{"compound": "pre-perovskite PbTiO3", "method": "HSE06 with spin-orbit coupling where it matters, over all directions", "conduction-band effective mass [m_e]": 1.41}